Calculated properties

PBEsol gives As incorporated on the Bi sublattice (next to 1 Sb and 5 Se) in Bi3SbSe3 [P21/m] (1 of 12 replaced) (remark: doubtful: the cells may differ in a second way, such as a distortion that only some of them made, so their differences needn't come from the stated change) a calculated largest gap near EF of 0.454 eV and a calculated HOMO-LUMO energy gap ΔEHL of 0.454 eV. HSE06 predicts that S incorporated on the C sublattice in H-phase AlCTi2 (1 of 8 replaced) has a ΔE_sub of 0.3 eV. rMGGAC gives a neutral I vacancy (5-fold site) in I6PdRb2 [I4/m] (supercell of 36 atoms) a net spin magnetization integrated over the cell of 1 Bohr magnetons and a maximum local spin moment of 0.442 Bohr magnetons. PBEsol predicts that Mo incorporated on the Ge sublattice in tetragonal GeO2 (1 of 16 replaced) has a net spin magnetization integrated over the cell of 1.926 Bohr magnetons. PBEsol predicts that the (110) surface of As3Ga2In [C2221] (16.5-Å-thick slab) has a surface energy per unit area of 0.8 J/m2. PBEsol gives a neutral native Se interstitial in Be2SSe4Zn3 [I-4m2] (supercell size: 50 atoms, reference: pure elements) a defect formation enthalpy ΔHf of 1.9 eV. HISS predicts that the (010) surface of Hf3Mo2Pd [Cmmm] (6.9-Å-thick slab) has an average DOS within approximately ±0.2 eV of the Fermi level of 0.736 states/eV per atom. r2SCAN predicts that Fe incorporated on the Pt sublattice in L12 Pt3Ti (1 of 24 replaced) has a lattice parameter a of 3.912 angstrom, an avg. dopant–NN distance (12 neighbors) of 2.730 angstrom and a relative change in volume per atom of -0.646 %. HSE06 gives Cu6MgSc5 [Immm] a calculated band gap of 0.0 eV. r2SCAN predicts that AgAl3CoNi [I4/mmm] has an atomic volume of 13 A^3/atom. GAM gives a neutral Ga vacancy in ordered MgIn0.5Ga0.5 [P4/mmm] (supercell of 32 atoms) an average DOS within approximately ±0.4 eV of the Fermi level of 0.405 states/eV per atom. HSE06 gives the (110) surface of C2Hf2N3Zr3 [I4/mmm] (9.2-Å-thick slab) a workfunction of 2.5 eV. PET-OMat-S (machine-learned potential) predicts that CaGa3InTi2 [Fmm2] has a B0 of 70 GPa. HSE06 predicts that CaNb2Pt2 [Fmmm] has a calculated band gap of 0.0 eV. PBEsol gives S incorporated on the N sublattice (next to 1 Al, 1 Ge and 2 Mg) in Al2GeMgN4 [Pm] (1 of 16 replaced) a net spin magnetization integrated over the cell of 0.926 Bohr magnetons and a maximum local spin moment of 0.121 Bohr magnetons. r2SCAN+D3(BJ) predicts that a neutral Hf vacancy (site 3 of 3) in Hf3Se5Sn2Te5 [P1] (supercell size: 30 atoms, reference: pure elements) (remark: doubtful: the cell, or its vacuum, may be too small for this result) has a defect formation enthalpy ΔHf of 4.9 eV. BEEF-vdW gives a neutral P vacancy in AsGa4N2P [Pm] (supercell of 32 atoms) an average DOS within approximately ±0.4 eV of the Fermi level of 0.102 states/eV per atom. v2-sregTM gives Bi6O8S [R-3] a calculated largest gap near EF of 2.072 eV and a calculated HOMO-LUMO energy gap ΔEHL of 2.072 eV. SG4 gives the (11-20) surface of CdIn4SSb4 [R3m] (9.1-Å-thick slab) an IP of 4.6 eV. PBEsol predicts that the (100) surface of CrIr [Pmma] (6.3-Å-thick slab) has a mean nearest-neighbor separation of 2.504 angstrom, a vertical distance between the film's topmost and bottommost nuclei of 4.081 angstrom and a smallest interatomic separation of 2.487 angstrom. PBEsol gives the (110) surface of LiNbOsSn [F-43m] (6.7 Å film) a surface energy per unit area of 2.1 J/m2. HSE06 gives a neutral Hf vacancy in HfMn2Nb [Fm-3m] (supercell of 32 atoms) an average DOS within approximately ±0.4 eV of the Fermi level of 0.438 states/eV per atom, a spin polarization near EF of -44.58 %, a net spin magnetization integrated over the cell of 8.457 Bohr magnetons and a maximum local spin moment of 1.506 Bohr magnetons. PBEsol gives ordered CdS0.2Te0.8 [R3m] an atomic volume of 32 A^3/atom. LDA predicts that Se3W [Cmcm] has an atomic volume of 24 A^3/atom. HSE06 gives the (100) surface of ordered In0.2Ga0.8Sb [Imm2] (4.4-Å-thick slab) a calculated Eg^dir of 1.785 eV. PBEsol gives the (101) surface of CrGe3Ti4 [I4/mcm] (6.6-Å-thick slab) (remark: doubtful) a calculated band gap of 0.0 eV. r2SCAN predicts that the (11-20) surface of La6RhCo2 [P-31m] (3.5 Å film) has an average DOS within approximately ±0.2 eV of the Fermi level of 1.219 states/eV per atom. r2SCAN predicts that Cu2NbZr3 [P4/mmm] has an atomic volume of 18 A^3/atom. r2SCAN+rVV10 predicts that Sb incorporated on the Cd sublattice (site 2 of 2) in ordered Mg0.375Cd0.375Zn0.25Se [P-4] (1 of 6 replaced) has a ΔE_sub of 3.2 eV. r2SCAN predicts that InMg7Sn2 [I4/mmm] has a lattice parameter a of 4.816 angstrom and a c lattice constant of 21.00 angstrom. r2SCAN predicts that ordered In0.6Ga0.4Sb [Cm] has a lattice parameter a of 7.809 angstrom, a b lattice parameter of 22.62 angstrom and a c lattice constant of 4.508 angstrom. In experiments on OZn (P63mc), the ionisation energy is 7.3 eV (n-type, photoelectric emission). r2SCAN+rVV10 gives the (110) surface of OZn [I4cm] (13.5-Å-thick slab) an IP of 6.1 eV.